DFT results

Formula & Symmetry & Theory & Result \\
\hline
Ba3Fe2TeO9 & P63mc & r2SCAN+U & nearest neighbours (Fe–O) 1.91 Å; nearest neighbours (Te–O) 1.93 Å; nearest neighbours (Ba–O) 2.88 Å \\
La$_2$Ga$_2$Ge & Cmcm & DFT (r2SCAN) & nearest neighbours (Ga–Ga) 2.48 Å; nearest neighbours (Ga–Ge) 2.58 Å; nearest neighbours (La–Ge) 3.19 Å; nearest neighbours (La–Ga) 3.22 Å \\
La$_3$Co$_7$B$_2$ & C2/m & DFT (r2SCAN) & nearest neighbours (Co–B) 2.04 Å; nearest neighbours (Co–Co) 2.48 Å; nearest neighbours (La–Co) 2.91 Å \\
Ca$_2$AuSn$_2$ & C2/m & DFT (r2SCAN) & nearest neighbours (Au–Sn) 2.74 Å; nearest neighbours (Ca–Sn) 3.24 Å; nearest neighbours (Ca–Au) 3.27 Å \\
Mg$_4$Pd$_3$Pt$_2$ & P$\bar{3}$m1 & DFT (r2SCAN) & nearest neighbours (Mg–Pd) 2.68 Å; nearest neighbours (Mg–Pt) 2.70 Å \\
TaNiAl & Amm2 & DFT (r2SCAN) & nearest neighbours (Ni–Ni) 2.37 Å; nearest neighbours (Ni–Al) 2.39 Å; nearest neighbours (Ta–Ni) 2.78 Å \\
HfCu$_2$Ga$_2$ & P4/nmm & DFT (r2SCAN) & nearest neighbours (Cu–Ga) 2.26 Å; nearest neighbours (Hf–Ga) 2.93 Å \\
MoCo2Ge3 & Pmc21 & DFT (r2SCAN) & nearest neighbours (Co–Ge) 2.33 Å; nearest neighbours (Mo–Ge) 2.53 Å \\
Na$_2$LiGaSb$_2$ & Ibam & r2SCAN+rVV10 & nearest neighbours (Ga–Sb) 2.72 Å; nearest neighbours (Li–Sb) 2.84 Å; nearest neighbours (Na–Sb) 3.17 Å \\
In$_6$IBr$_5$ & C2/m & r2SCAN+rVV10 & nearest neighbours (In–Br) 3.09 Å; nearest neighbours (In–I) 3.38 Å \\
BaAg2Bi2O6 & C2/m & DFT (r2SCAN) & nearest neighbours (Ag–O) 2.05 Å; nearest neighbours (Bi–O) 2.18 Å; nearest neighbours (Ba–O) 2.66 Å \\
LaMnGe$_2$ & P2$_1$/m & DFT (r2SCAN) & nearest neighbours (Mn–Ge) 2.49 Å; nearest neighbours (La–Ge) 3.27 Å \\